Crystal & Space group & Theory & Remark & Result \\
\hline
NiPdFe$_2$ & P4/mmm, No. 123 & EAM (force field) & - & Hill-averaged shear modulus G$_H$ 46.81 GPa; polycrystalline Young's modulus (Hill) 127.0 GPa; elastic stiffness coefficient c$_{11}$ 173.5 GPa; elastic stiffness coefficient c$_{12}$ 133.7 GPa; elastic stiffness coefficient c$_{13}$ 133.0 GPa; elastic stiffness coefficient c$_{33}$ 180.6 GPa \\
Ga$_3$InSe$_3$S & P3m1, No. 156 & SevenNet-l3i5+D3(BJ) (machine-learned potential) & - & Hill-averaged shear modulus G$_H$ 12.16 GPa; polycrystalline Young's modulus (Hill) 32.23 GPa; elastic stiffness coefficient c$_{11}$ 73.79 GPa; elastic stiffness coefficient c$_{12}$ 34.33 GPa; elastic stiffness coefficient c$_{13}$ 10.81 GPa; elastic stiffness coefficient c$_{33}$ 40.03 GPa \\
K2MgFeF6 & C2/m & PBE & - & Hill-averaged shear modulus G$_H$ 26.71 GPa; polycrystalline Young's modulus (Hill) 68.63 GPa; maximum spin magnetic moment on a single atom 3.395 μB; Hill-averaged Poisson ratio 0.285; polycrystalline longitudinal sound velocity 5.267 km/s; transverse sound velocity v$_t$ of the polycrystalline aggregate 2.890 km/s \\
Co6Ge2Si & P-6 & PET-OMat-S (machine-learned potential) & - & Hill-averaged shear modulus G$_H$ 84.89 GPa; polycrystalline Young's modulus (Hill) 220.3 GPa; elastic stiffness coefficient c$_{11}$ 307.8 GPa; elastic stiffness coefficient c$_{12}$ 157.8 GPa; elastic stiffness coefficient c$_{13}$ 114.5 GPa; elastic stiffness coefficient c$_{33}$ 257.2 GPa \\
In2GaAlAs4 & P-4m2 & PBE & - & Hill-averaged shear modulus G$_H$ 30.72 GPa; polycrystalline Young's modulus (Hill) 77.60 GPa; elastic stiffness coefficient c$_{11}$ 100.9 GPa; elastic stiffness coefficient c$_{12}$ 23.18 GPa; elastic stiffness coefficient c$_{13}$ 40.20 GPa; elastic stiffness coefficient c$_{33}$ 81.84 GPa \\
zinc-blende SiGe & F-43m & PBE & - & Hill-averaged shear modulus G$_H$ 53.50 GPa; polycrystalline Young's modulus (Hill) 127.6 GPa; elastic stiffness coefficient c$_{11}$ 123.4 GPa; elastic stiffness coefficient c$_{12}$ 42.17 GPa; elastic stiffness coefficient c$_{44}$ 64.32 GPa \\
SnZrS$_4$ & Imma, No. 74 & MACE-MPA-0 (machine-learned potential) & - & Hill-averaged shear modulus G$_H$ 22.74 GPa; polycrystalline Young's modulus (Hill) 57.28 GPa \\
MnHf & Pm$\bar{3}$m, No. 221 & AM05 & doubtful: the cell isn't fully relaxed & Hill-averaged shear modulus G$_H$ 75.16 GPa; polycrystalline Young's modulus (Hill) 197.4 GPa; elastic stiffness coefficient c$_{11}$ 310.8 GPa; elastic stiffness coefficient c$_{12}$ 108.7 GPa; elastic stiffness coefficient c$_{44}$ 61.55 GPa; Hill-averaged Poisson ratio 0.313 \\